Computed values

formula & space group & case & method & remark & result \\
\hline
SiOCH, modeled as methylated amorphous SiO2 with 2.8 Si-CH3 and 1.4 OH per nm² & - & reaction [C2H3O2]* + MoCl5 → Cl* + [C2H3O2]MoCl4 at a full inhibitor layer of acetic acid (bound by AcOH + OH* → C2H3O2* + H2O; 0.7 per nm²), lateral cell area: 1.45 nm² & r2SCAN+rVV10 & not checked against measurements; one patch of a glass that a learned potential made; the slab may have a lower form & reaction energy with the products still adsorbed, referenced to the separated reactants -0.12 eV; overall energy change of reaction from isolated reactants to isolated products -0.11 eV \\
SnF(NH2)2⁺ formation from gaseous SnF2(NH2)2⁺ by neutral loss of F & - & - & ωB97M-V//ωB97X-D3(BJ) & not checked against measurements & dissociation energy D_0 2.75 eV \\
AlClF2* → AlF2* + Cl* step on the Al-terminated γ-TiAl(110) slab & - & - & harmonic transition-state theory on optB88-vdW//rev-vdW-DF2 & the same calculation in rev-vdW-DF2 missed its lab check on barriers & lg(k_fwd/s⁻¹) at 200 °C 7.6; lg(k_fwd/s⁻¹) at 300 °C 8.6; lg(k_fwd/s⁻¹) at 400 °C 9.2; log10 of the backward rate constant in site⁻¹ s⁻¹ at 300 °C and unit coverages 11.9; reactive sticking coefficient at 300 °C (log10) 0.0 \\
wurtzite AlN & P63mc & Zn on Al's site, net spin 1 μB at charge 0 and 0 μB at charge -1 & HISS & such values missed their lab check & Eem for electron capture at q = 0 (vertical, if radiative) 4.33 eV; vertical absorption energy for exciting an electron from the defect at charge -1 to the conduction band 6.11 eV; Eem for hole capture at q = -1 (vertical, if radiative) 0.51 eV; vertical absorption energy for exciting a valence band electron to the defect at charge 0 2.29 eV \\
bare NiAl(110) & - & surface Ni atom (bonded to 6 Al and 4 Ni, and to C of the adsorbate; level with the adsorbate-free surface's top heavy atom) beside reacted Mo(CO)6 (split into C5MoO5 (on Al and Ni) and CO (on Ni)), coverage 1.08 per nm² & r2SCAN+rVV10 & other products may be lower & minimum Ni–Al bond length 2.50 Å; max. Ni-Al bond distance 2.55 Å; shortest Ni–Ni bond length 2.86 Å; longest Ni-Ni bond distance 2.92 Å; Ni–C(ads) bond length 1.75 Å \\
CuAu-I GaAlAs2 & - & Pt on the Ga site (Pt(Ga)), atomically ordered alloy & r2SCAN with HSE06 band edges & spin-orbit coupling matters here, and is left out; less sure for a partly filled d or f shell & (+/0) level relative to the valence band maximum 0.45 eV; (+/0) level's depth below the conduction band minimum 1.40 eV; (0/−) level relative to the valence band maximum 0.88 eV; (0/−) level's depth below the conduction band minimum 0.96 eV; (−/2−) level relative to the valence band maximum 1.52 eV; (−/2−) level's depth below the conduction band minimum 0.32 eV \\
bcc W(110) / FeB-type TiSi(010) junction & - & layers listed bottom to top, 9:2 commensurate supercell, up to 2.5% strain, close-packed directions misaligned by 4° between successive crystals & r²SCAN & an idealized interface & interlayer separation at the W/TiSi interface, W underneath 2.19 Å; shortest cross-interface W-Si distance, bottom W to top TiSi 2.48 Å; shortest cross-interface W-Ti distance, bottom W to top TiSi 2.57 Å \\
reaction chain-C6* → CCCCC* + C* on Co/Si-terminated CoSi(100) & - & chain-C6: a chain of bare carbon atoms & harmonic transition-state theory on rev-vdW-DF2 & this method missed its lab check on barriers; the barrier may be far too high, as the path may not begin at the reactant's lowest pose & lg(k_fwd/s⁻¹) at 200 °C -3.7; lg(k_fwd/s⁻¹) at 300 °C -0.9; lg(k_fwd/s⁻¹) at 400 °C 1.0 \\
GeAsSe & Pnna & Si interstitial (Si(i)) & r2SCAN+rVV10 & - & dNN(Si–Se) at q = +4 2.32 Å; dNN(Si–As) at q = +2 2.36 Å; dNN(Si–As) at q = +1 2.32 Å \\
monoclinic ZrO2 & P21/c & Te on O's site, on the O site with 4 Zr neighbours at a mean 2.21 Å, net spin 1 μB at charge +5 and 0 μB at charge +4, in a metastable form at charge +5 & HSE & it has rearranged away from the named sites; one charge is never the lowest (negative U); an unsure charge correction; such values missed their lab check & full width at half maximum of the emission band at 0 K for electron capture at charge +5 0.51 eV \\
bare, unpassivated (110) RuAl & - & F atom (bonded to W) of intact adsorbed WF6, adsorbed at a surface density of 1.00 × 10¹⁴ per cm² & PBEsol ΔSCF on r2SCAN+rVV10 geometries & not checked against measurements; partly dissociated, with a bond stretched by over 18%; at best metastable, as a reacted form is lower & F 1s BE shift (after adding the work function of the surface without adsorbates, reference: F attached to W in WF6 vapor) -4.82 eV \\
gas-phase reaction TiCp2Me2 + H2O → TiCp2Me(OH) + CH4 & - & - & transition-state theory on PBE0-D3(BJ) & not checked against measurements; the barrier from the reactants' complex may be much higher & log10(k′/s⁻¹), with k′ the pseudo-first-order rate constant at 100 Pa co-reactant and 200 °C -7.3; log10(k′/s⁻¹), with k′ the pseudo-first-order rate constant at 100 Pa co-reactant and 300 °C -5.7; log10(k′/s⁻¹), with k′ the pseudo-first-order rate constant at 100 Pa co-reactant and 400 °C -4.6 \\